| Compound | Space group | System | Functional | Shortest distance between the two Al atoms [Å] |
|---|---|---|---|---|
| Ba6Cu3Al2Ga19 | P1 | near configuration | r2SCAN | 2.670 |
| ordered In0.125Al0.125Ga0.75Sb | Pm | near configuration | HSE06 | 4.325 |
| Nb7AlB6 | P-1 | two solute atoms far from each other | r2SCAN | 3.897 |
| Zr2AlFe7Au2 | Cmm2 | near configuration | r2SCAN | 2.573 |